PBEsol predicts that K substituting for Ba in MoHfBa2O6 (Fm-3m) (on 1 of 8 sublattice sites) has a near-Fermi-level density of states (DOS, window half-width ≈ 0.4 eV) of 0.427 states/eV per atom, a total spin magnetic moment of the cell of 0.000 μ_B and a max. atomic spin moment ms of 0.000 μ_B.